low-density amorphous structure of InGaZnO<sub>4</sub> at 4.75 grams per cubic centimetre, O atom (bonded to 1 In, 1 Ga and 1 Zn; 2.75 Å from the defect) at interstitial H (charge -1; as a hydroxyl; nearest metals Zn at 2.6 Å, In at 2.7 Å, Ga at 2.7 Å, Zn at 2.8 Å and Ga at 2.9 Å) | LAK on r2SCAN geometries (remark: such values missed their lab check; a learned potential made the glass; metals trap two of the electrons, and in HSE06 such forms are almost never as stable as charge +1; includes a lasting rearrangement of the glass) | quadrupole coupling C_Q of ¹⁷O 4.11 MHz
amorphous In-Ga-Zn oxide (In:Ga:Zn = 1:1:2), O atom (bonded to 1 Ga and 3 Zn; to 2 In and 2 Zn without the defect; 3.76 Å from the defect) at interstitial H (charge -1; as a hydroxyl; nearest metals In at 2.5 Å, In at 2.6 Å, In at 2.8 Å, Zn at 2.8 Å and Ga at 3.0 Å) | LAK on r2SCAN geometries (remark: such values missed their lab check; a learned potential made the glass; metals trap two of the electrons, and in HSE06 such forms are almost never as stable as charge +1; includes a lasting rearrangement of the glass) | quadrupole coupling C_Q of ¹⁷O -2.57 MHz
amorphous In-Ga-Zn oxide (In:Ga:Zn = 3:1:2), O atom (bonded to 1 In, 2 Ga and 1 Zn at 1.99 to 2.25 Å), defect-free, quenched sample 7 | LAK on r2SCAN geometries (remark: such values missed their lab check; a learned potential made the glass; the sign means little, as η is near 1) | quadrupole coupling C_Q of ¹⁷O -3.02 MHz
amorphous indium gallium zinc oxide with an atomic ratio of In:Ga:Zn = 4:1:1, O atom (neighbours Ga at 1.86 Å (which has 4 O), Ga at 1.99 Å (4 O), In at 2.05 Å (4 O); 2.4 Å from the defect) at an O vacancy holding two H (charge 0; as two H on metals; the missing O was bonded to 3 In and 1 Ga; nearest metals In at 2.2 Å, In at 2.2 Å, In at 2.2 Å, Ga at 2.3 Å and In at 3.1 Å) | HSE06 on r2SCAN geometries (remark: such values missed their lab check; a learned potential made the glass) | quadrupole coupling C_Q of ¹⁷O 4.74 MHz | field-gradient asymmetry η 0.28
amorphous indium gallium zinc oxide with an atomic ratio of In:Ga:Zn = 2:2:1, O atom (bonded to 2 In, 1 Ga and 1 Zn; 3.67 Å from the defect) at interstitial H (charge +1; as a hydroxyl; nearest metals Ga at 2.5 Å, In at 2.7 Å, Ga at 2.8 Å, Zn at 2.8 Å and In at 2.9 Å) | HSE06 on r2SCAN geometries (remark: such values missed their lab check; a learned potential made the glass) | quadrupole coupling C_Q of ¹⁷O 2.97 MHz
amorphous indium gallium zinc oxide with an atomic ratio of In:Ga:Zn = 2:1:1, O atom (bonded to 3 In and 1 Zn; 3.37 Å from the defect) at interstitial H (charge -1; as H on metal; nearest metals In at 1.7 Å, Zn at 2.3 Å, Ga at 3.0 Å, In at 3.4 Å and In at 3.4 Å) | r2SCAN (remark: such values missed their lab check; a learned potential made the glass; usually not the lowest form at this charge) | quadrupole coupling C_Q of ¹⁷O 3.29 MHz | field-gradient asymmetry η 0.28
amorphous indium gallium zinc oxide with an atomic ratio of In:Ga:Zn = 5:1:3, O atom (bonded to 2 In, 1 Ga and 1 Zn; 3.59 Å from the defect) at an O vacancy holding one H (charge +1; as H on metal; the missing O was bonded to 2 In, 1 Ga and 1 Zn; nearest metals In at 2.0 Å, In at 2.2 Å, Zn at 2.5 Å, Ga at 2.8 Å and Zn at 3.6 Å) | r2SCAN (remark: such values missed their lab check; a learned potential made the glass; the structure isn't a minimum in HSE06) | quadrupole coupling C_Q of ¹⁷O 2.44 MHz | field-gradient asymmetry η 0.52
amorphous indium gallium zinc oxide with an atomic ratio of In:Ga:Zn = 1:4:1, O atom (bonded to 1 In, 1 Ga and 1 Zn; 3.60 Å from the defect) at an O vacancy holding two H (charge +2; as one H on metal and a hydroxyl; the missing O was bonded to 1 In and 2 Ga; nearest metals Ga at 1.6 Å, Ga at 2.0 Å, In at 2.6 Å, Ga at 3.2 Å and Ga at 3.3 Å) | r2SCAN (remark: such values missed their lab check; a learned potential made the glass) | quadrupole coupling C_Q of ¹⁷O 5.09 MHz | field-gradient asymmetry η 0.57